rev-vdW-DF2 run on bare Rh(111), ordered monolayer of the amine C12H27N (R-NH2 → RNH2*, R = dodecyl), 4.02 molecules per nm², 1 per cell (remark: this kind of calculation missed its lab check) finished: monolayer thickness (from the uncoated surface's top atom to the molecules', not counting H) = 12.6 Å
rev-vdW-DF2 run on bare hexagonal La2O3(0001), ordered monolayer of the phosphonic acid C18H39O3P (R-PO(OH)2 → RPO3H* + H*, R = octadecyl, H* on a surface anion), 4.99 molecules per nm², 2 per cell (remark: this kind of calculation missed its lab check; protons moved, so the layer isn't quite the equation's product; includes a rearrangement of the surface) finished: monolayer thickness (from the uncoated surface's top atom to the molecules', not counting H) = 21.0 Å
rev-vdW-DF2 run on bare MgO(100), ordered monolayer of the phosphonic acid C12H27O3P (R-PO(OH)2 → RPO3H* + H*, R = dodecyl, H* on a surface anion), 3.79 molecules per nm², 1 per cell (remark: this kind of calculation missed its lab check) finished: monolayer thickness (from the uncoated surface's top atom to the molecules', not counting H) = 13.3 Å
rev-vdW-DF2 run on bare m-ZrO2(-111) surface, ordered monolayer of C6H6O (R-OH → RO* + H*, R = phenyl, H* on a surface anion), 2.25 molecules per nm², 1 per cell (remark: this kind of calculation missed its lab check) finished: monolayer thickness (from the uncoated surface's top atom to the molecules', not counting H) = 2.9 Å